GGA-PBEsol run on KRb3I4Br2Cl2 [P1, No. 1] finished: average distance from K to its 5 nearest neighbors = 3.305 Å
r2SCAN meta-GGA run on K4SiCN4 [C2/m, No. 12] finished: average distance from K to its 5 nearest neighbors = 2.906 Å
r2SCAN meta-GGA run on RbKCl2F2 [Cmcm, No. 63] finished: average distance from K to its 5 nearest neighbors = 2.724 Å
r2SCAN meta-GGA run on KRb3Pd2H4 [Amm2] finished: average distance from K to its 5 nearest neighbors = 2.998 Å
GGA-PBEsol run on KRbI2BrCl [P1, No. 1] finished: average distance from K to its 5 nearest neighbors = 3.263 Å